Calculations on near-interface oxygen vacancy in a-La₂O₃/a-SiO₂ (layer: amorphous La₂O₃, distance from interface 2: 4.9 Å, bonded atoms: 4 La) with TASK (remark: one site in one model; the defect moves or rebonds away from this site; a lower structure may be missing; the same calculation in HSE06 missed its lab check) yield a (+2/+1) charge transition level above the VBM of amorphous La₂O₃ of 3.58 eV.